Simulation summary

formula, space group, case, functional, electron affinity [eV]
GdScS3, Pnma, "(121) surface, ending in S over 2 S, from the bulk band edges", HSE06 hybrid DFT, 3.73
LiHSO4(010), P21/c, "top layer LiO, then O, from the bulk band edges", HSE06 hybrid DFT, 0.52